Calculated properties

At the r2SCAN+rVV10 level, Ta2W2O11 in C2/m shows a mass density of 7.28 g/cm^3, a formation energy with respect to competing phases of 27 meV per atom and a cohesive energy of 7.00 eV per atom.

According to r2SCAN+U, NiBaO2 in Cmcm has a shear modulus G of 31 GPa and a Young's modulus E of 83 GPa.

According to r2SCAN+rVV10, CO4SF2(210) surface in P-421m has a surface energy σ of 0.12 J/m^2.

According to RPBE, the (021) surface of ScSi in Cmcm has a DFT-RPBE adsorption energy E_ads of H of -0.09 eV.